Crystal, Symmetry, System, Theory, Result
NaC, Immm, -, HSE06, calculated smallest direct gap 4.825 eV
SrPb2Te3, P-3m1, -, LDA, calculated smallest direct gap 1.111 eV
Ga2AlNAs2, Cm, "(010) surface, 7.5 Å film", HISS, calculated smallest direct gap 2.447 eV
GaAl4P2As3, Imm2, -, MS0, calculated smallest direct gap 2.010 eV
Ti2Ni2AlBi, I-42d, -, HISS+SOC, calculated smallest direct gap 0.611 eV; hole mass (harmonic mean over directions) 0.863 m_e
tetragonal Cs2AgCl7, I4/mmm, "(010) surface plane, 15.1 Å slab", HSE06, calculated smallest direct gap 1.809 eV
tetragonal Ca4BiTe2I, I4/mmm, -, vdW-DF2, calculated smallest direct gap 1.132 eV
Rb2AuCuTe2, -, "(100)-oriented slab, ≈8-Å-thick layer with the outermost Rb substituted by Tl, indices in the ordered crystal's lattice basis", HISS, calculated smallest direct gap 1.129 eV